First-principles data

crystal & symmetry & method & log H-ion conductivity (or upper bound) at 600 K with 2% H vacancies [log₁₀ of S/cm] \\
\hline
NaCaHoH₆ & P6̄, hexagonal & PET-OMat corrected by r²SCAN, by classical dynamics & -1.16 \\